Computed values

Task: estimate the DD-PBE0 on HSE06 geometries result for the Al-F pair (Al$_{\mathrm{Si}}$–F$_{\mathrm{i}}$) in alpha-quartz silicon(IV) oxide (charge +1, spin 1/2, about C1 symmetry, nucleus: O with 1 Si at 1.62 Å and 1 Al at 1.69 Å, 2.63 Å from the atom with the most spin) (remark: a lower, rearranged state exists; HSE06, which gave the structure, may spread the hole too far).
Answer: a$_{iso}$(¹⁷O) -18.7 MHz, axial component of the ¹⁷O hyperfine tensor, (A∥ − A$_{iso}$)/2 -35.9 MHz, ¹⁷O quadrupole coupling constant 4.90 MHz and spin-up minus spin-down electron count in the atom's Voronoi cell 0.208 electrons

Task: estimate the r2SCAN on HSE06 geometries result for the F-N pair (F$_{\mathrm{O}}$–N$_{\mathrm{i}}$) in monoclinic hafnium(IV) oxide (charge +1, spin 1/2, on the O site with 3 Hf at a mean 2.08 Å, about C1 symmetry, nucleus: O with 1 N at 1.39 Å and 3 Hf at 2.16 to 2.31 Å, 1.39 Å from the atom with the most spin) (remark: this charge is never the stable one; in a test radical the isotropic part was over 25% off the all-electron value).
Answer: a$_{iso}$(¹⁷O) -30.7 MHz and axial component of the ¹⁷O hyperfine tensor, (A∥ − A$_{iso}$)/2 -32.5 MHz

Task: estimate the DD-PBE0 on HSE06 geometries result for the C-vacancy pair (C$_{\mathrm{Al}}$–V$_{\mathrm{Al}}$) in α-aluminum(III) oxide in R$\bar{3}$c, #167 (charge +3, spin 5/2, about C1 symmetry, nucleus: O with 4 Al at 1.86 to 2.08 Å, 2.43 Å from the atom with the most spin).
Answer: a$_{iso}$(¹⁷O) -5.29 MHz, axial component of the ¹⁷O hyperfine tensor, (A∥ − A$_{iso}$)/2 -5.16 MHz, ¹⁷O quadrupole coupling constant -1.03 MHz and spin-up minus spin-down electron count in the atom's Voronoi cell 0.146 electrons